Simulation summary

1. ordered Ta₀.₂₅Nb₀.₇₅O₂ (C2/m), uniaxial [100] strain of +2%, laterally clamped: DFT (PBE) D(E) averaged from about 0.4 eV below to about 0.4 eV above E_F 0.466 states/eV per atom, elastic strain energy 4.617 meV atom⁻¹, uniaxial stress σ (positive in tension) 6.538 GPa
2. copper thiochromite (CuCr₂S₄) (Fd3̄m): DFT (PBE) D(E) averaged from about 0.4 eV below to about 0.4 eV above E_F 0.407 states/eV per atom, spin polarization P close to the Fermi level 81.54 %, largest local spin magnetic moment μ_spin 2.713 Bohr magnetons
3. C₅Ge₂Pb₃Si₄ (Cm), in the unit cell of Sn₃Si₄C₅Ge₂: DFT (PBE) D(E) averaged from about 0.4 eV below to about 0.4 eV above E_F 0.235 states/eV per atom
4. NbS₂Se₂W (Pm), under uniaxial strain of -0.75% in the [010] direction: DFT (LDA) D(E) averaged from about 0.4 eV below to about 0.4 eV above E_F 0.387 states/eV per atom
5. HfPSbTi (P3m1), P3m1-ordered, unlike-pair fraction 25%: DFT (r2SCAN) D(E) averaged from about 0.4 eV below to about 0.4 eV above E_F 0.343 states/eV per atom, ΔE relative to the P63mc configuration 3.113 meV atom⁻¹
6. W6Cr7 (R-3m), -0.75% biaxial strain in the (0001) plane: SCAN (remark: doubtful: the average over energy may be far from the value at the Fermi level itself, and can even change the other way) D(E) averaged from about 0.4 eV below to about 0.4 eV above E_F 0.961 states/eV per atom
7. AgBS₂ (Pmc2₁): optB88-vdW D(E) averaged from about 0.4 eV below to about 0.4 eV above E_F 0.136 states/eV per atom
8. L12 NiPt₃ (Pm3̄m): DFT (PBE) D(E) averaged from about 0.4 eV below to about 0.4 eV above E_F 1.461 states/eV per atom, largest local spin magnetic moment μ_spin 0.870 Bohr magnetons